Simulation summary

- MnPrO4 [I4_1/amd]: r2SCAN+rVV10 V/N 14.4 Å³ per atom
- NbIn17Se27 [P1]: r2SCAN V/N 27.2 Å³ per atom
- CdKAs [P4/nmm], V_Cd (q = 0) center: r2SCAN+rVV10 change in net magnetic moment per vacancy 0.00 Bohr magnetons
- NbMn2S6 [P-31m]: r2SCAN+rVV10 (remark: the magnetic order is undecided) net magnetization 0.00 Bohr magnetons per atom
- CdNa2Ge2Se6 [Cc], N_i center: r2SCAN+rVV10 (remark: with the framework broken) E_bind (single N interstitial) -2.06 eV
- Al2Sc4O [I4/mmm]: r2SCAN modulus of elasticity in shear 38 GPa, Young's modulus 99 GPa
- CuCsO [Cmcm]: HSE06 calculated direct band gap 2.47 eV, calculated band-gap energy (incl. SOC) 2.39 eV, calculated density 4.36 g/cc, ΔE vs. competing phases -55 meV/atom
- AlGaMgO4 [P4_122]: r2SCAN (on a learned potential's structures, which DFT didn't relax again where its forces were small, with any size correction from that potential's own relaxations) Em (H_i, 3D) 0.257 eV